DFT results

We ran r2SCAN on Ru4CN2O (space group P2/m) and found that its DOS within ~0.2 eV of EF is 0.897 states/eV per atom.
When intermetallic MnPt5 (space group Cmmm) is calculated with vdW-DF-C09, the DOS within ~0.2 eV of EF is 1.075 states/eV per atom, the spin polarization around the Fermi energy is 20.89 % and the maximum atom-resolved spin moment is 3.689 μB.
When Z phase (TaCrN) (biaxially strained by +1% in the (100) plane, cell otherwise fixed) is calculated with r2SCAN-L, the DOS within ~0.2 eV of EF is 0.371 states/eV per atom, the strain energy is 4.291 meV atom⁻¹ and the average of the two in-plane principal stresses (tension taken as positive) is 6.602 GPa.
When intermetallic ZrCuSn (space group P63mc) (biaxially strained by +1.5% in the (0001) plane, cell otherwise fixed) is calculated with PBEsol, the DOS within ~0.2 eV of EF is 0.371 states/eV per atom, the strain energy is 7.396 meV atom⁻¹ and the average of the two in-plane principal stresses (tension taken as positive) is 4.242 GPa.
We ran HSE06 on Zr6PdSi2 (zirconium palladium silicide) (space group P-62m) and found that its DOS within ~0.2 eV of EF is 0.712 states/eV per atom.
When Co3Si2 (cobalt silicide) (space group R-3m) is calculated with r2SCAN, the DOS within ~0.2 eV of EF is 0.611 states/eV per atom, the spin polarization around the Fermi energy is -57.73 % and the maximum atom-resolved spin moment is 0.610 μB.
We ran PBEsol on MnGaGe (manganese gallium germanide) (space group P4/nmm) (+1.5% shear deformation between [110] and [001]) and found that its DOS within ~0.2 eV of EF is 0.645 states/eV per atom, its spin polarization around the Fermi energy is -54.73 %, its maximum atom-resolved spin moment is 1.771 μB, its strain energy is 0.831 meV atom⁻¹ and its shearing stress is 1.228 GPa. In experiments on unstrained MnGaGe (Cu2Sb type, P4/nmm), the ordered moment is 1.66 μB (for Mn, M(I) site).
When intermetallic NbZrMo4 (space group F-43m) is calculated with PBEsol, the DOS within ~0.2 eV of EF is 0.726 states/eV per atom, the Hill-averaged shear modulus GH is 56.17 GPa, the Hill Young's modulus EH is 155.3 GPa, the elastic stiffness c11 is 281.3 GPa, the elastic stiffness c12 is 189.7 GPa and the elastic stiffness c44 is 64.38 GPa.